First-principles data

Crystal, Symmetry, Theory, Enthalpy of formation [eV per atom]
CdMn3O4, R-3m, r2SCAN+U, -1.80